Calculated properties

* HfZrO4 in P2_1, #4, Cu_Hf defect, an ordered alloy: r²SCAN distance from the Cu atom to its nearest neighbour, O (charge +3) 1.81 Å, displacement of the Cu atom from the lattice site (charge +3) 0.89 Å, distance from the Cu atom to its nearest neighbour, O (charge +1) 1.92 Å, displacement of the Cu atom from the lattice site (charge +1) 0.43 Å
* α-quartz GeO2, Cu_i defect: DD-RSH-CAM distance from the Cu atom to its nearest neighbour, O (charge +3) 1.87 Å, distance from the Cu atom to its nearest neighbour, O (charge +2) 1.89 Å, distance from the Cu atom to its nearest neighbour, O (charge +1) 1.92 Å, distance from the Cu atom to its nearest neighbour, O (charge 0) 1.84 Å